## 4H-silicon carbide (#186), Si_i defect, 4H polytype, charge +3, spin 1/2, about C3v symmetry, nucleus: Si with 4 C at 1.83 to 2.06 Å and 1 Si at 2.36 Å, 2.36 Å from the atom with the most spin, mean of 3 alike
PBEsol on HSE06 geometries results
remark: this charge is never the stable one; the isotropic part lacks core polarization
²⁹Si isotropic hyperfine coupling constant: -54.2 MHz
A_dip(²⁹Si) (A∥ = A_iso + 2A_dip): -0.20 MHz